Compound; Symmetry; Case; Functional; Remark; Result
β-Si3N4; P63/m; Si_N-Hf_Si pair, charge +3, on the N site with 3 Si at 1.73 to 1.74 Å, atom: N with 4 Si at 1.85 to 1.87 Å, 4.5 Å from the defect; r²SCAN ΔSCF; such values missed their lab check; "N 1s XPS chemical shift vs. the equivalent site in the defect-free crystal 2.90 eV; N 1s core-level binding energy shift relative to the average over N sites in the perfect crystal 3.00 eV; N 1s BE shift due to initial-state effects, relative to the same lattice site in the pristine bulk 3.14 eV; final-state relaxation contribution to the N 1s BE shift from the perfect-lattice value at the same site -0.24 eV"
a-InGaO (In:Ga = 2:1); -; "Ga atom (bonded to 6 O; 3.60 Å from the defect) at an O vacancy (charge 0; the missing O was bonded to 2 In and 1 Ga; nearest metals Ga at 1.5 Å, In at 1.9 Å, In at 2.4 Å, In at 3.2 Å and Ga at 3.3 Å)"; DFT (r2SCAN); "not checked against measurements; a learned potential made the glass; with the core hole its sign may differ"; "initial-state Ga 1s binding energy relative to the average for gallium in the defect-free film -0.15 eV; change in the atom's initial-state Ga 1s binding energy on introducing the defect 0.17 eV"